{"compound": "6H-SiC", "space_group": "No. 186", "system": "-0.8% biaxial strain in the (0001) plane", "method": "HSE", "calculated min. direct gap [eV]": 4.162, "lab value": "unstrained SiC (cubic, F-43m): smallest direct gap 6.0 eV (300 K)"}
{"compound": "Sc2YAl3O9 (scandium yttrium aluminum oxide)", "space_group": "No. 65", "system": "at 2 GPa", "method": "GGA-PBE", "cell volume per atom [Å3/atom]": 9.9}
{"compound": "WMoTe4 (tungsten molybdenum telluride)", "space_group": "No. 187", "method": "rev-vdW-DF2", "elastic stiffness constant C33 [GPa]": 46.85, "elastic stiffness constant C44 [GPa]": 20.87}
{"compound": "InAl3N4 (indium aluminum nitride)", "space_group": "No. 156", "system": "at 6 GPa", "method": "GGA-PBEsol", "lowest optical-branch frequency at the BZ center (negative for an imaginary mode) [1/cm]": 90.68, "relative permittivity εr (electronic contribution, averaged over directions)": 5.286}
{"compound": "LiZnP", "space_group": "F-43m", "system": "on the lattice of LiZnAs", "method": "MACE-MPA-0 (machine-learned potential)", "bulk modulus B0 [GPa]": 38}
{"compound": "Sr2BiTaO6", "space_group": "Pmm2", "method": "r²SCAN", "electron band mass [m_e]": 2.40}
{"compound": "TiWO5", "space_group": "Pmm2", "method": "GGA-PBEsol", "cell volume per atom [Å3/atom]": 13.1}
{"compound": "L12 MgAg3", "method": "WC", "D(E) averaged from about 0.2 eV below to about 0.2 eV above EF [states/eV per atom]": 0.283, "mean carrier speed at the Fermi energy [10⁵ m/s]": 12.67}
{"compound": "TlScS2 (thallium scandium sulfide)", "space_group": "No. 194", "system": "+1% biaxial strain in the (0001) plane", "method": "PET-OMAD-S (machine-learned potential)", "strain energy per atom [meV per atom]": 1.442, "average in-plane stress (tensile positive) [GPa]": 1.035}
{"compound": "Ga2Al2N3As", "space_group": "No. 156", "system": "+2.4% shear strain between [0001] and [1-100]", "method": "PBE+D3(BJ)", "calculated bandgap [eV]": 0.00}
{"compound": "Fe2Co5Ni", "space_group": "P4/mmm", "method": "PET-OMat-S (machine-learned potential)", "Voigt–Reuss–Hill shear modulus [GPa]": 59.33, "Young's modulus (Voigt–Reuss–Hill average) [GPa]": 158.9, "elastic stiffness constant C11 [GPa]": 295.4, "elastic stiffness constant C12 [GPa]": 66.59, "elastic stiffness constant C13 [GPa]": 134.8, "elastic stiffness constant C33 [GPa]": 220.7}
{"compound": "orthorhombic InS", "method": "PET-OMAD-S (machine-learned potential)", "bulk modulus B0 [GPa]": 32}
{"compound": "K3TaBi2O9", "space_group": "P4/mmm", "method": "PET-OMat-S (machine-learned potential)", "cell volume per atom [Å3/atom]": 14.8}
{"compound": "MnFe2Pd4Ni5", "space_group": "Pmm2", "method": "LDA", "net spin moment [μB/atom]": 1.16}
{"compound": "TaNb2N3", "space_group": "Amm2", "system": "+3% uniaxial strain along [010]", "method": "GGA-PBEsol", "longest N–neighbour distance in the first coordination sphere [Å]": 2.242, "mean transverse strain ε_trans [%]": -0.678}
{"compound": "WMo3N4", "space_group": "P3m1", "method": "PET-OMat-S (machine-learned potential)", "cell volume per atom [Å3/atom]": 10.1}